RPBE gives Sn at the coherent Ir(111)/Ru(0001) interface (0.77 nm² of interface per solute atom, supercell with 1:1 surface cells, rotation angle 0°, in-plane strains in Ru of 0.5% and 0.5%) (remark: the same calculation in r2SCAN missed its lab check; an idealized interface, with no sites tried inside the Ru; the conductor would break within itself first) a Rice-Wang change in the work of separation per solute atom (negative if embrittling) (solute on the Ir fracture surface) of -2.09 eV.